Sc4Se2TeS3, sheet
functional: PET-OMAD-S (machine-learned potential)
alloy formation energy referenced to the corresponding Sc₂SeTe₂ and Sc₂SeS₂ sheets: 0.166 meV per atom

Sc₂SeTeS, free-standing 2D crystal
functional: PBE
remark: doubtful: it includes the strain energy of another functional's geometry
alloy formation energy referenced to the corresponding Sc₂SeTe₂ and Sc₂SeS₂ sheets: 43.38 meV per atom